DFT results

With HSE06, we obtain for K<sub>3</sub>Cd<sub>2</sub>F<sub>7</sub> (space group I4/mmm) (lattice parameters set to K<sub>3</sub>Zn<sub>2</sub>F<sub>7</sub> values) a computed band gap of 5.27 eV.

Calculations on TiZrO<sub>4</sub> (space group C2/m) ([001] axis strained by +3%, remaining dimensions unchanged) with r2SCAN (remark: doubtful) yield a mean electron effective mass of 3.02 electron masses.

Calculations on HgZnSSe (space group P63mc) with Stillinger-Weber (force field) yield a shear modulus (Hill average) of 28.28 GPa, a Young's modulus (Hill average) of 74.86 GPa, an elastic constant C11 of 109.7 GPa, an elastic constant C12 of 52.48 GPa, an elastic constant C13 of 48.59 GPa and an elastic constant C33 of 117.2 GPa.

Calculations on Ru<sub>3</sub>Ir<sub>2</sub>Co<sub>2</sub> (space group R-3m) with BEEF-vdW yield a net magnetic moment of 0.43 μB per atom.